Within PBEsol, CrHfB4 (space group Cmmm) is found to have a bulk modulus of 273 GPa.
MgCr2Se4 (space group Fd-3m) was studied in r2SCAN, where its bulk modulus equals 72 GPa.
Zn2As2O7 (space group C2/c) was studied in r2SCAN, where its bulk modulus equals 72 GPa.
Within r2SCAN+rVV10, CaCu4As2 (space group R-3m) is found to have a bulk modulus of 94 GPa.